{"compound": "Pb2TiHfO6", "space_group": "P4mm", "method": "WC", "electron effective mass [m₀]": 0.82}
{"compound": "InAl3As2Sb2", "space_group": "Pm", "method": "DFT-PBEsol", "electron effective mass [m₀]": 0.11}
{"compound": "MgGeSe2", "space_group": "P-3m1", "method": "DFT-HSE06", "electron effective mass [m₀]": 0.17}
{"compound": "CsRb5C2O6F2", "space_group": "Pm", "method": "DFT-PBEsol", "electron effective mass [m₀]": 0.53}
{"compound": "SrCa2As2", "space_group": "P-3m1", "method": "PBEsol+D3(BJ)", "electron effective mass [m₀]": 0.66}
{"compound": "Al3Sb2As", "space_group": "Cm", "method": "DFT-HSE06", "electron effective mass [m₀]": 0.14}
{"compound": "Hf4TiS6Se4", "space_group": "P3m1", "method": "rVV10", "remark": "doubtful: the gap is so narrow that the bands may be inverted", "electron effective mass [m₀]": 1.14}
{"compound": "Lu2BiPO6", "space_group": "R3m", "method": "DFT-r2SCAN", "electron effective mass [m₀]": 0.93}
{"compound": "SrInP", "space_group": "P3m1", "method": "DFT-r2SCAN", "electron effective mass [m₀]": 0.32}
{"compound": "CsRbKSb", "space_group": "F-43m", "method": "DFT-HSE06", "electron effective mass [m₀]": 0.15}
{"compound": "AlGa3TeSe2S", "space_group": "Pm", "method": "rev-vdW-DF2", "electron effective mass [m₀]": 0.22}
{"compound": "InAlBP3", "space_group": "P3m1", "method": "MS2", "electron effective mass [m₀]": 0.25}
{"compound": "ordered ZnS0.25Te0.75", "space_group": "P3m1", "method": "HLE17", "electron effective mass [m₀]": 0.20}
{"compound": "MgAl2Se4", "space_group": "Cccm", "method": "DFT-PBEsol", "electron effective mass [m₀]": 0.16}
{"compound": "SrBe2P2", "space_group": "P-3m1", "method": "MS2", "remark": "doubtful", "electron effective mass [m₀]": 0.43}
{"compound": "Ba2Cd4P2SbAs", "space_group": "I4mm", "method": "DFT-r2SCAN", "electron effective mass [m₀]": 0.20}
{"compound": "Pb6SSe5", "space_group": "C2/m", "method": "HISS", "remark": "doubtful", "electron effective mass [m₀]": 0.15}
{"compound": "BaCd2O3", "space_group": "Immm", "method": "DFT-r2SCAN", "electron effective mass [m₀]": 0.24}
{"compound": "MgAgVO4", "space_group": "I-4", "method": "mBJ", "electron effective mass [m₀]": 2.58}
{"compound": "SrCaSn2O6", "space_group": "Imm2", "method": "DFT-r2SCAN", "electron effective mass [m₀]": 0.36}
{"compound": "PtTeCl2", "space_group": "P21/m", "method": "r²SCAN+rVV10", "electron effective mass [m₀]": 0.41}
{"compound": "Ba2TiPbO6", "space_group": "Fm-3m", "method": "DFT (LDA)", "electron effective mass [m₀]": 0.38}
{"compound": "ordered ZnSe0.5Te0.5", "space_group": "I-42d", "method": "BEEF-vdW", "electron effective mass [m₀]": 0.08}
{"compound": "SrCaO2", "space_group": "I41/amd", "method": "vdW-DF-C09", "electron effective mass [m₀]": 0.52}